{"compound": "ScCu intermetallic", "space_group": "Cmcm", "method": "DFT (r2SCAN)", "density [g/cm³]": 5.14, "cohesive energy [eV/atom]": 4.20, "states at Fermi level [per eV per atom]": 0.812}
{"compound": "Cs2Te", "space_group": "Pnma", "observed": "density 4.3 g/cm³ (pycnometric)", "method": "r²SCAN+rVV10", "density [g/cm³]": 4.48, "energy above competing phases [meV/atom]": -163, "cohesive energy [eV/atom]": 2.61}
{"compound": "Sr16HgZr7O32", "space_group": "P-1", "method": "r²SCAN0", "density [g/cm³]": 5.36, "energy above competing phases [meV/atom]": 64}
{"compound": "ScIrH6 (scandium iridium hydride)", "space_group": "R-3m", "method": "DFT (r2SCAN)", "density [g/cm³]": 6.76, "energy above competing phases [meV/atom]": 64, "cohesive energy [eV/atom]": 3.49}
{"compound": "Mg11Ni24SnO36", "space_group": "Cmmm", "method": "r²SCAN+U", "density [g/cm³]": 5.83, "energy above competing phases [meV/atom]": 58}
{"compound": "Al32BiAs31 (aluminum bismuth arsenide)", "space_group": "P-43m", "method": "r²SCANh", "density [g/cm³]": 3.83, "energy above competing phases [meV/atom]": 8}
{"compound": "Er3O3SeCl", "space_group": "R-3m", "method": "r²SCAN+rVV10", "density [g/cm³]": 7.97, "energy above competing phases [meV/atom]": 1}
{"compound": "MgHfB4 (magnesium hafnium boride)", "space_group": "P6/mmm", "method": "DFT (r2SCAN)", "density [g/cm³]": 6.93, "cohesive energy [eV/atom]": 6.07, "states at Fermi level [per eV per atom]": 0.112}
{"compound": "TlSmMo2O8 (thallium samarium molybdenum oxide)", "space_group": "Pbcn", "method": "r²SCAN+rVV10", "density [g/cm³]": 5.90, "energy above competing phases [meV/atom]": -19}
{"compound": "Cu4WO5", "space_group": "I4", "method": "DFT (r2SCAN)", "density [g/cm³]": 6.62, "energy above competing phases [meV/atom]": 42, "cohesive energy [eV/atom]": 4.97}
{"compound": "FeNiPt intermetallic", "space_group": "Imm2", "method": "DFT (r2SCAN)", "density [g/cm³]": 13.39, "energy above competing phases [meV/atom]": 46, "cohesive energy [eV/atom]": 5.23, "states at Fermi level [per eV per atom]": 0.53}
{"compound": "AlThF7 (aluminum thorium fluoride)", "space_group": "P212121", "method": "DFT (r2SCAN)", "density [g/cm³]": 5.22, "energy above competing phases [meV/atom]": 43, "cohesive energy [eV/atom]": 5.89}
{"compound": "Na3Sr2TaO6", "space_group": "C2/m", "method": "DFT (r2SCAN)", "density [g/cm³]": 5.05, "energy above competing phases [meV/atom]": 22, "cohesive energy [eV/atom]": 5.30}
{"compound": "Ta3GaAg3KO12", "space_group": "R-3", "method": "DFT (r2SCAN)", "density [g/cm³]": 8.29, "energy above competing phases [meV/atom]": 75, "cohesive energy [eV/atom]": 5.58, "states at Fermi level [per eV per atom]": 0.26}
{"compound": "V8Ru3Pd intermetallic", "space_group": "P4/mmm", "method": "DFT (r2SCAN)", "density [g/cm³]": 8.41, "cohesive energy [eV/atom]": 5.30, "states at Fermi level [per eV per atom]": 0.867}
{"compound": "Hf3C2As2", "space_group": "R-3m", "method": "DFT (r2SCAN)", "density [g/cm³]": 11.05, "cohesive energy [eV/atom]": 6.52, "states at Fermi level [per eV per atom]": 0.221}
{"compound": "WCoP (tungsten cobalt phosphide)", "space_group": "Pnma", "method": "r²SCAN+rVV10", "density [g/cm³]": 12.77, "energy above competing phases [meV/atom]": -7, "cohesive energy [eV/atom]": 6.04, "states at Fermi level [per eV per atom]": 0.38}
{"compound": "Ba4Ir6O19", "space_group": "I23", "method": "DFT (r2SCAN)", "density [g/cm³]": 7.94, "energy above competing phases [meV/atom]": -9, "cohesive energy [eV/atom]": 5.19}
{"compound": "TaAlKO3F3", "space_group": "Ima2", "method": "DFT (r2SCAN)", "density [g/cm³]": 4.54, "energy above competing phases [meV/atom]": 32, "cohesive energy [eV/atom]": 5.94}
{"compound": "ordered MgBe2Ga0.5Al1.5N4", "space_group": "P-3m1", "method": "DFT (r2SCAN)", "density [g/cm³]": 3.58, "energy above competing phases [meV/atom]": 91, "cohesive energy [eV/atom]": 5.12}
{"compound": "La2Au2In intermetallic", "space_group": "P4/mbm", "method": "r²SCAN+rVV10", "density [g/cm³]": 9.94, "energy above competing phases [meV/atom]": -16, "cohesive energy [eV/atom]": 4.63, "states at Fermi level [per eV per atom]": 0.67}
{"compound": "Sr2CrRuO8 (strontium chromium ruthenium oxide)", "space_group": "I-4m2", "method": "DFT (r2SCAN)", "density [g/cm³]": 3.94, "energy above competing phases [meV/atom]": 20, "cohesive energy [eV/atom]": 5.17}
{"compound": "TaHfCN", "space_group": "P63mc", "method": "DFT (r2SCAN)", "density [g/cm³]": 14.07, "cohesive energy [eV/atom]": 7.99, "states at Fermi level [per eV per atom]": 0.01}
{"compound": "beta-molybdenum ditelluride", "observed": "density 7.67 g/cm³ (β, monoclinic); MoTe2 (P63/mmc): cohesive energy 4.05 eV per atom (heats of formation)", "method": "r²SCAN+rVV10", "density [g/cm³]": 7.46, "energy above competing phases [meV/atom]": 15, "cohesive energy [eV/atom]": 3.96, "states at Fermi level [per eV per atom]": 0.21}
{"compound": "Ni8Nd2B2H", "space_group": "Cmm2", "method": "DFT (r2SCAN)", "density [g/cm³]": 8.41, "states at Fermi level [per eV per atom]": 0.434}
{"compound": "CrO5P", "space_group": "P4/n", "method": "DFT (r2SCAN)", "density [g/cm³]": 3.25, "energy above competing phases [meV/atom]": 31, "cohesive energy [eV/atom]": 5.08}
{"compound": "CsMn2NbWSi8O24", "space_group": "P2", "method": "DFT (r2SCAN)", "density [g/cm³]": 3.60, "energy above competing phases [meV/atom]": 50, "cohesive energy [eV/atom]": 6.21}
{"compound": "vanadium pentoxide", "space_group": "C2/m", "observed": "V2O5 (Pmmn): density 3.357 g/cm³; V2O5 (orthorhombic, Pmmn): cohesive energy 3802 kJ/mol (atomization energy at 0 K)", "method": "r²SCAN+rVV10", "density [g/cm³]": 3.50, "energy above competing phases [meV/atom]": 8, "cohesive energy [eV/atom]": 5.94}
{"compound": "Mn3GeC", "space_group": "Pm-3m", "method": "DFT (r2SCAN)", "density [g/cm³]": 6.48, "energy above competing phases [meV/atom]": 53, "cohesive energy [eV/atom]": 4.33, "states at Fermi level [per eV per atom]": 0.67}
{"compound": "MgIn2SnSb4", "space_group": "I-42m", "method": "r²SCAN+rVV10", "density [g/cm³]": 5.17, "energy above competing phases [meV/atom]": 10, "cohesive energy [eV/atom]": 2.90}
{"compound": "BaMg3ZnTe5 (barium magnesium zinc telluride)", "space_group": "P213", "method": "r²SCAN+rVV10", "density [g/cm³]": 4.50, "cohesive energy [eV/atom]": 3.27}
{"compound": "MnGaO3", "space_group": "P-1", "method": "DFT (r2SCAN)", "density [g/cm³]": 5.75, "energy above competing phases [meV/atom]": 43, "cohesive energy [eV/atom]": 4.96}